Simulation summary

Within DD-PBE0 on HSE06 geometries, a Sn vacancy (V_Sn) in rutile tin dioxide (charge -3, spin 1/2, about C1 symmetry, nucleus: Sn with 6 O at 2.06 to 2.07 Å, 3.56 Å from the atom with the most spin) (remark: the isotropic part lacks core polarization) is found to have an isotropic component of the tin-119 hyperfine tensor of 23.4 MHz and an anisotropic ¹¹⁹Sn hyperfine coupling constant b (A∥ = a + 2b) of -0.88 MHz.